{"formula": "Ca center in 10-nm-thick Ga₁₉In₁₇N₃₆", "xc": "HSE06 configuration-coordinate curves, with band edges from PBE+U shifted to HSE06", "nonradiative electron capture barrier [eV]": 0.256}
{"formula": "Ba center in 30-nm-thick Ga₂₅In₁₁N₃₆", "xc": "HSE06 configuration-coordinate curves, with band edges from PBE+U shifted to HSE06", "nonradiative electron capture barrier [eV]": 0.172}
{"formula": "lithium–oxygen complex in 4 nm thick Ga₂₄In₁₂N₃₆", "xc": "HSE06 configuration-coordinate curves, with band edges from PBE+U shifted to HSE06", "nonradiative electron capture barrier [eV]": 0.195}
{"formula": "Ba center in 8-nm-thick Al₅Ga₁₇In₁₄N₃₆", "xc": "HSE06 configuration-coordinate curves, with band edges from PBE+U shifted to HSE06", "nonradiative electron capture barrier [eV]": 0.113}